Simulation summary

According to HISS, Ag2CdSiSeTe3 in Cm has an electron effective mass m* of 0.14 mₑ.